Calculations on perovskite NaMnF<sub>3</sub> with revPBE+D3 yield a calculated least direct gap of 2.69 eV.